Simulation summary

bond-breaking step that turns adsorbed Hf(NH)I2 into adsorbed Hf(NH)I plus iodine adatom on Hf/N-terminated HfN(100) | RPBE//rev-vdW-DF2 (remark: the program warned about an electronic state) | activation energy from the adsorbed reactant 0.31 eV
dissociation step *SiH3SiH → *SiH3 + *SiH on the (111) facet of NiSi terminated by both Ni and Si | rev-vdW-DF2 (remark: this method missed its lab check; the surface itself rearranges) | activation energy from the adsorbed reactant 0.27 eV